First-principles data

formula, space group, functional, result
monoclinic Na₃In₂CoO₆, No. 12, PBEsol, polycrystalline shear modulus in the Voigt-Reuss-Hill approximation 62.05 GPa; Hill-averaged Young's modulus 156.7 GPa; highest zone-center phonon frequency of the computed cell 510.4 cm^-1; mixing enthalpy with respect to R3̄m NaCoO₂ and R3̄m NaInO₂ 54.81 meV/atom; Voigt-Reuss-Hill Poisson ratio ν_VRH 0.263; isotropic aggregate VP 5.928 km/s
Hf2N2ClBr, R3m, PET-OMat-S+D3(BJ) (machine-learned potential), polycrystalline shear modulus in the Voigt-Reuss-Hill approximation 15.57 GPa; Hill-averaged Young's modulus 42.19 GPa; elastic modulus C11 181.1 GPa; elastic modulus C12 84.20 GPa; elastic modulus C13 11.89 GPa; elastic modulus C33 31.75 GPa
InGaAl4B2P8, Pm, GFN1-xTB (tight binding), polycrystalline shear modulus in the Voigt-Reuss-Hill approximation 39.09 GPa; Hill-averaged Young's modulus 101.2 GPa; highest zone-center phonon frequency of the computed cell 590.9 cm^-1; mixing enthalpy with respect to Pm GaAl₂BP₄ and Pm InAl₂BP₄ -25.32 meV/atom; Voigt-Reuss-Hill Poisson ratio ν_VRH 0.295; HV (empirical estimate) 5.902 GPa
La2ScInO6, P21/c, MACE-MPA-0+D3(BJ) (machine-learned potential), polycrystalline shear modulus in the Voigt-Reuss-Hill approximation 69.92 GPa; Hill-averaged Young's modulus 182.7 GPa; highest zone-center phonon frequency of the computed cell 613.8 cm^-1; mixing enthalpy with respect to Pnma LaInO₃ and Pnma LaScO₃ -1.553 meV/atom
TiSn3S8, R-3m, PBE, polycrystalline shear modulus in the Voigt-Reuss-Hill approximation 23.42 GPa; Hill-averaged Young's modulus 58.27 GPa; elastic modulus C11 67.81 GPa; elastic modulus C12 20.52 GPa
trigonal GaAlNP, No. 156, SevenNet-l3i5 (machine-learned potential), polycrystalline shear modulus in the Voigt-Reuss-Hill approximation 40.12 GPa; Hill-averaged Young's modulus 107.2 GPa; elastic modulus C11 152.3 GPa; elastic modulus C12 84.65 GPa; elastic modulus C13 81.54 GPa; elastic modulus C33 184.8 GPa
trigonal MoWCSi, No. 157, SevenNet-0 (machine-learned potential), polycrystalline shear modulus in the Voigt-Reuss-Hill approximation 67.27 GPa; Hill-averaged Young's modulus 184.9 GPa; highest zone-center phonon frequency of the computed cell 651.5 cm^-1; mixing enthalpy with respect to P6̄m2 Mo₂CSi and P6̄m2 W₂CSi -21.90 meV/atom
trigonal SnSi₄C₃Ge₂, No. 156, PET-OMat-S (machine-learned potential), polycrystalline shear modulus in the Voigt-Reuss-Hill approximation 56.49 GPa; Hill-averaged Young's modulus 144.6 GPa; elastic modulus C11 170.8 GPa; elastic modulus C12 61.22 GPa; elastic modulus C13 72.60 GPa; elastic modulus C33 246.8 GPa
trigonal TiNb₂CN₂, No. 164, MACE-MPA-0 (machine-learned potential), polycrystalline shear modulus in the Voigt-Reuss-Hill approximation 136.4 GPa; Hill-averaged Young's modulus 354.7 GPa; elastic modulus C11 462.7 GPa; elastic modulus C12 208.9 GPa; elastic modulus C13 219.1 GPa; elastic modulus C33 449.4 GPa
orthorhombic ordered Mo₀.₅W₀.₅O₃, No. 38, PET-OMAD-S (machine-learned potential), polycrystalline shear modulus in the Voigt-Reuss-Hill approximation 58.08 GPa; Hill-averaged Young's modulus 152.5 GPa; Voigt-Reuss-Hill Poisson ratio ν_VRH 0.313; isotropic aggregate VP 6.185 km/s; S-wave velocity of the polycrystalline material 3.229 km/s; Debye temperature (elastic) 446.2 K
tetragonal ordered In₀.₅Al₀.₅Sb, No. 115, PBE+D3(BJ), polycrystalline shear modulus in the Voigt-Reuss-Hill approximation 24.28 GPa; Hill-averaged Young's modulus 62.21 GPa; elastic modulus C11 85.03 GPa; elastic modulus C12 21.47 GPa; elastic modulus C13 36.19 GPa; elastic modulus C33 68.61 GPa
tetragonal ordered Rb₀.₅K₀.₅Br, No. 123, SevenNet-l3i5 (machine-learned potential), polycrystalline shear modulus in the Voigt-Reuss-Hill approximation 6.19 GPa; Hill-averaged Young's modulus 16.29 GPa; elastic modulus C11 35.54 GPa; elastic modulus C12 4.20 GPa; elastic modulus C13 4.55 GPa; elastic modulus C33 35.89 GPa
tetragonal IrRh₂Sn, No. 139, PET-MAD-S 1.6 (machine-learned potential), polycrystalline shear modulus in the Voigt-Reuss-Hill approximation 90.56 GPa; Hill-averaged Young's modulus 238.5 GPa; elastic modulus C11 297.4 GPa; elastic modulus C12 164.2 GPa; elastic modulus C13 173.2 GPa; elastic modulus C33 340.6 GPa
ScIn3N4, Pm-3m, r²SCAN, polycrystalline shear modulus in the Voigt-Reuss-Hill approximation 114.6 GPa; Hill-averaged Young's modulus 287.1 GPa; mixing enthalpy with respect to Fm3̄m InN and Fm3̄m ScN 46.27 meV/atom; Voigt-Reuss-Hill Poisson ratio ν_VRH 0.253; isotropic aggregate VP 6.817 km/s; S-wave velocity of the polycrystalline material 3.921 km/s
triclinic Si₁₀C₈SnGe, No. 1, GFN1-xTB (tight binding), polycrystalline shear modulus in the Voigt-Reuss-Hill approximation 88.54 GPa; Hill-averaged Young's modulus 223.7 GPa; highest zone-center phonon frequency of the computed cell 813.8 cm^-1; mixing enthalpy with respect to Cm Si₅C₄Ge and Cm Si₅C₄Sn -10.29 meV/atom
triclinic Ga₄Sc₃AlO₁₂, No. 1, MACE-MPA-0 (machine-learned potential), polycrystalline shear modulus in the Voigt-Reuss-Hill approximation 57.49 GPa; Hill-averaged Young's modulus 151.7 GPa; highest zone-center phonon frequency of the computed cell 715.8 cm^-1; mixing enthalpy with respect to Cm GaAlO₃ and Cm GaScO₃ -20.19 meV/atom; Voigt-Reuss-Hill Poisson ratio ν_VRH 0.320; isotropic aggregate VP 6.942 km/s
HfZrN2, P4/mmm, PET-OMat-S (machine-learned potential), polycrystalline shear modulus in the Voigt-Reuss-Hill approximation 131.7 GPa; Hill-averaged Young's modulus 335.4 GPa; elastic modulus C11 413.2 GPa; elastic modulus C12 208.7 GPa; elastic modulus C13 118.7 GPa; elastic modulus C33 503.5 GPa
cubic ordered GaAs₀.₇₅P₀.₂₅, No. 215, LDA, polycrystalline shear modulus in the Voigt-Reuss-Hill approximation 48.46 GPa; Hill-averaged Young's modulus 120.3 GPa; mixing enthalpy with respect to F4̄3m GaP and F4̄3m GaAs 6.158 meV/atom; Voigt-Reuss-Hill Poisson ratio ν_VRH 0.241; HV (empirical estimate) 7.318 GPa; isotropic aggregate VP 5.253 km/s
monoclinic FeCo₂Pt, No. 12, PET-OMat-S (machine-learned potential), polycrystalline shear modulus in the Voigt-Reuss-Hill approximation 118.4 GPa; Hill-averaged Young's modulus 269.3 GPa
monoclinic Nb₂W₂Mo, No. 8, PET-OMat-S (machine-learned potential), polycrystalline shear modulus in the Voigt-Reuss-Hill approximation 78.38 GPa; Hill-averaged Young's modulus 211.4 GPa; Voigt-Reuss-Hill Poisson ratio ν_VRH 0.349
orthorhombic TiSiO₄, No. 65, rigid-ion Morse (force field), polycrystalline shear modulus in the Voigt-Reuss-Hill approximation 128.7 GPa; Hill-averaged Young's modulus 332.8 GPa; Voigt-Reuss-Hill Poisson ratio ν_VRH 0.293; isotropic aggregate VP 10.31 km/s; S-wave velocity of the polycrystalline material 5.579 km/s; Debye temperature (elastic) 879.3 K
LaY2NbO7, Cmcm, SevenNet-0 (machine-learned potential), polycrystalline shear modulus in the Voigt-Reuss-Hill approximation 69.95 GPa; Hill-averaged Young's modulus 177.2 GPa; highest zone-center phonon frequency of the computed cell 796.1 cm^-1
hexagonal Hf₅ZrN₆, No. 189, PET-MAD-S 1.6 (machine-learned potential), polycrystalline shear modulus in the Voigt-Reuss-Hill approximation 177.1 GPa; Hill-averaged Young's modulus 416.9 GPa; elastic modulus C11 456.3 GPa; elastic modulus C12 76.01 GPa; elastic modulus C13 90.44 GPa; elastic modulus C33 512.4 GPa
Cd2TeSe, P-4m2, PBEsol, polycrystalline shear modulus in the Voigt-Reuss-Hill approximation 14.70 GPa; Hill-averaged Young's modulus 39.88 GPa; Voigt-Reuss-Hill Poisson ratio ν_VRH 0.356; isotropic aggregate VP 3.388 km/s; S-wave velocity of the polycrystalline material 1.600 km/s; Debye temperature (elastic) 170.3 K